{"compound": "CrB-type CaSi (001)", "system": "7.7 Å film", "method": "GGA-PBEsol", "work function φ [eV]": 3.49}
{"compound": "triclinic ordered Sn0.25Si0.75", "space_group": "No. 1", "method": "r²SCAN", "near-Fermi-level density of states (DOS, window half-width ≈ 0.4 eV) [states/eV per atom]": 0.102}
{"compound": "Bi2Te3-type In2Te3", "system": "two-dimensional crystal, 2 layers", "method": "PBE+D3(BJ)", "avg. NN distance rNN [angstrom]": 2.936, "separation of the outermost nuclei along the surface normal [angstrom]": 16.28, "average spacing between neighboring layers [angstrom]": 9.372}
{"compound": "Li2TiF6", "space_group": "P42/mnm", "system": "(001) surface, 17.8 Å film", "method": "GGA-PBEsol", "surface formation energy [J/m^2]": 0.24}